DFT (PBEsol) run on RP-type layered perovskite Ca2HfO4, (001) film at -2% biaxial strain, space group Pbca, the ideal Ruddlesden-Popper cell's axes a ≤ b, single domain at 0 K and fixed strain (remark: not checked against measurements) finished: effective out-of-plane k value over ±1 MV/cm = 15.5, induced polarization along the film normal at E = 1 MV/cm = 1.29 μC/cm², out-of-plane Wst at 1 MV/cm = 0.64 J/cm³
B3LYP-D4/C-PCM run on TS1 for In-N cleavage of In(OH)F(H2O)-NHIn(OH)2(H2O) (InN cluster model) by HF + H3O⁺ in aqueous solution, 3 further explicit waters, etchant at 1 mol/L, its parts already together, a path on which the metal first binds the new group; at this point: In-F forms finished: indium–nitrogen separation along the bond to the leaving group = 2.146 angstrom, magnitude of the imaginary frequency ν‡ = 93 cm^-1, length of the partially formed In-F bond = 2.889 angstrom, attack angle relative to the bond to the leaving group = 77 degrees
r²SCAN+rVV10 run on amorphous HfO2 slab terminated by 6.7 F per nm², reaction F* + SiMe3(NMe2) → NMe2* + SiMe3F (SiMe3(NMe2) = (dimethylamino)trimethylsilane), 1.19 nm² of surface per supercell (remark: this method missed its lab check on barriers; one patch of a glass that a learned potential made; the slab has a lower form) finished: activation energy from the adsorbed state = 1.61 eV, transition-state level, with the zero of energy at the separated reactants = 0.05 eV
PBEsol on r²SCAN geometries run on Li atom inserted into amorphous CaMgSi2O6, charge state +1, EF at midgap, averaged over the lowest-energy site of each cell (remark: not checked against measurements; a learned potential made the glass) finished: solution energy relative to bulk Li = -2.01 eV, formation energy with μ_Li set to the energy of an isolated Li atom = -3.69 eV
r2SCAN meta-GGA run on 4H-silicon carbide, (P(Si)–P(C)) defect complex, 4H polytype, charge 0, on the C site with 4 Si at 1.88 to 1.90 Å and the Si site with 4 C at 1.88 to 1.89 Å, atom: P with 3 Si at 2.14 to 2.15 Å and 1 P at 2.40 Å, part of the defect finished: QTAIM atomic charge of P in the ground state = -1.76 e
HISS run on hexagonal gallium(III) nitride, W(i), M_tot = 0 μ_B at q = +4, M_tot = 1 μ_B at q = +3, metastable state at q = +4 (remark: such barriers missed their lab check, and real ones can be far lower) finished: Marcus electron-capture barrier, q = +4 = 1.58 eV, Eb,p (classical, CC diagram, q = +3 before capture) = 0.08 eV, nonradiative hole capture barrier in the Marcus approximation, charge state +3 before capture = 0.06 eV
ωB97X-D3(BJ) run on gaseous ZnCl(OH), name: chloro(hydroxo)zinc finished: E_ZPE = 0.377 eV
DFT (PBEsol) run on Ag self-diffusion along a Σ5 (210)[001] symmetric tilt GB in face-centered cubic Ag (remark: the same calculation in r2SCAN missed its lab check) finished: silver vacancy migration barrier in the [001] direction = 0.42 eV, Ag self-interstitial Em ∥ [001] = 0.30 eV
r²SCAN+rVV10 run on W6 cluster on Ta(110), adsorbed without reacting with the surface (remark: this method missed its lab check) finished: energy of the heaped or upright form less the flat-lying form = 1.79 eV
PBE0-D3(BJ)//ωB97X-D3(BJ) run on gas-phase ligand-exchange reaction RuOF4 + Si2H6 → RuH(O)F3 + SiH3SiH2F (remark: not checked against measurements; a species has a lower, rearranged form) finished: enthalpy of reaction at 298 K = -145.8 kJ/mol
rev-vdW-DF2 with spin-orbit coupling run on BN/Al2Se3 heterobilayer with polar α-In2Se3-type Al2Se3, √7×√7 on √3×√3 cells, rotated by 11°, the polar layer strained to fit, the polar layer's dipole away from BN, which lies on its sixfold side (remark: not checked against measurements) finished: valence band maximum relative to the vacuum above (at K in the supercell's folded zone) = -6.015 eV, contribution of layer 1 from the bottom to the valence band maximum = 1 %, contribution of layer 2 from the bottom to the valence band maximum = 99 %, energy of the conduction band bottom at the supercell zone center relative to the top-side vacuum = -4.973 eV, layer-resolved CBM weight (layer 1, numbered bottom to top) = 100 %, layer-resolved CBM weight (layer 2, numbered bottom to top) = 0.00 %
scalar-relativistic CCSD(T) run on an isolated pair of neutral H and Sb atoms, lowest electronic state found, head-on collision, by centre-of-mass energy (remark: not checked against measurements) finished: minimum approach distance at an energy of 1000 eV = 0.204 angstrom, minimum approach distance at an energy of 3000 eV = 0.109 angstrom
r²SCAN+rVV10 run on trigonal tellurium in P3_121, #152, B(i) (remark: the spin is unsure; a lower state may be missing) finished: number of unpaired electrons in the +1 charge state = 0.0, number of unpaired electrons in the 0 charge state = 1, number of unpaired electrons in the -1 charge state = 0.0, B local moment for q = 0 (PAW sphere) = 0.01 Bohr magnetons
r2SCAN meta-GGA run on trigonal divanadium nitride in P-31m, #162, H(i), H at its preferred site, with 6 V and 2 N in its coordination shell finished: H vibrational energy ħω (lowest of three modes, frozen host lattice) = 91 meV, ħω_2 of H in the frozen host (ω1 ≤ ω2 ≤ ω3) = 91 meV, ħω_max of the three H modes (fixed host) = 160 meV
transition-state theory on optB88-vdW//r²SCAN+rVV10 run on bare TiSi2(001) in the C54 phase, reaction MoO2Cl2 → MoO2Cl* + Cl*, 1.57 nm² surface unit cell, gas-phase pressure of 10 Pa (remark: r2SCAN+rVV10 missed its lab check on sticking probabilities; no saddle was found; other bonds change too; the product can fall back, so it assumes a further step that takes 1 s; the slab has a lower form) finished: log10 of the net rate per site in s⁻¹ at 150 °C, ignoring competing reactions = 0.5, log10 of the net rate per site in s⁻¹ at 250 °C, ignoring competing reactions = 0.6, log10 of the net rate per site in s⁻¹ at 350 °C, ignoring competing reactions = 0.6, log10 of the net rate per site in s⁻¹ at 450 °C, ignoring competing reactions = 0.6
LAK ΔSCF on r²SCAN geometries run on monoclinic HfO2(010) between TiN(001) electrodes with 3.7 more O per nm², N atom (bonded to 5 Ti at 2.02 to 2.13 Å; 2.7 Å from the defect's centre; 2.3 Å into the electrode from the electrode's outer plane) at Si on Ti's site (0.4 Å outside the electrode's outer plane) in a stack (remark: atoms' shifts narrowly missed their lab check; one small model of the interface) finished: N 1s chemical shift relative to the same atom in the absence of the defect = -0.57 eV
RPBE on r²SCAN+rVV10 geometries run on zero-bias MIM junction of FE Hf0.5Zr0.5O2(001) (Pca2_1) with Mo(110) on both sides, 8 cation planes thick, ordered alloy, bcc Mo strained to fit the film, abrupt single-domain model, polarization counted from cubic fluorite, with 1 O added for each outermost cation at its top interface (remark: not checked against measurements) finished: Δ[(φn,top + φn,bottom)/2] between polarization states (up − down) = -0.08 eV, net energy change on reversing the polarization from down to up = -0.23 J/m2
LAK + Boltzmann transport with a constant mean free path run on orthorhombic In9La11Ni4 in Cmmm, #65, DFT-r2SCAN optimised structure, c0 < a0 < b0 (remark: the same calculation in r2SCAN missed its lab check; the mean Hall coefficient's sign depends on the scattering that is assumed; may not be converged; so anisotropic that a polycrystal's value can lie far from the mean) finished: weak-field ordinary Hall coefficient at 295 K with the magnetic field along the a axis = -0.792 ×10⁻¹⁰ m³/C, initial slope dρ_H/dB of the ordinary Hall resistivity for B ∥ b at 295 K (negative if electron-like) = -3.34 ×10⁻¹⁰ m³/C, ordinary Hall resistivity per unit field ρH/B at 295 K for weak B along c (negative for electron-like conduction) = 18.4 ×10⁻¹⁰ m³/C, directional mean of the ordinary Hall coefficient for ωcτ ≪ 1 at 295 K (RH < 0 for electrons) = 4.77 ×10⁻¹⁰ m³/C
r2SCAN meta-GGA run on corundum (aluminum oxide), (Hf(Al)–C(Al)) defect complex, charge +2, C3 symmetry, atom: the defect's C, with 3 O as neighbours finished: Einstein frequency along the stiffest axis (all other atoms fixed) = 1236 cm^-1, single-atom vibrational frequency along the axis of intermediate stiffness with all other atoms frozen = 1233 cm^-1, Einstein wavenumber along the softest principal axis (all other atoms fixed) = 735 cm^-1
r²SCAN with HSE06 band edges run on tetragonal ordered Ge0.25Si0.75 in P-4m2, #115, Na(Si), ordered alloy, Wyckoff position 2g with 2 Si and 2 Ge neighbors at an average distance of 2.38 Å (remark: such peaks were too low in GaN; this method missed its lab check on levels) finished: peak emission energy Eem for electron capture at charge +1 (if radiative) = 0.49 eV
RPBE run on rock-salt lutetium monosulfide in Fm-3m, #225 (remark: not checked against measurements) finished: squared Drude plasma energy = 48.5 eV²
LAK on r²SCAN geometries run on melt-quenched amorphous InGaZnO4 (quench rate 270 K/ps), Ga atom (bonded to 5 O; to 4 O without the defect; 2.65 Å from the defect) at interstitial H (charge -1; as a hydroxyl; nearest metals Ga at 2.6 Å, Zn at 2.6 Å, Ga at 2.7 Å, Zn at 2.7 Å and In at 3.0 Å) (remark: such values missed their lab check; a learned potential made the glass; it may ionize in a larger cell; metals trap two of the electrons, and in HSE06 such forms are almost never as stable as charge +1; includes a lasting rearrangement of the glass; the sign means little, as η is near 1) finished: ⁷¹Ga quadrupole coupling constant (C_Q) = 9.4 MHz
ωB97M-V/SMD//B3LYP-D4 run on first transition state in the aqueous cleavage of the Ge-Si bond of Ge(OSiH3)2(SiH3)-SiH3 (a cluster model of SiGe under its native oxide) by water, 3 further explicit waters, in pure water, direct path with no adduct; at this point: Ge-O forms, Ge-Si breaks and H transfer finished: Ge-Si Wiberg bond order (bond to the leaving group) = 0.11, partial charge on the central Ge from IAO population analysis = 1.27 e, leaving Si atom charge (IAO) = -0.26 e, Wiberg bond order (WBO) of the forming germanium–oxygen bond = 0.71
ωB97M(2)//PBE0-D3(BJ) run on gas-phase reaction ZnHF → ZnH + F finished: reaction enthalpy for bond cleavage at 298 K = 536.2 kJ/mol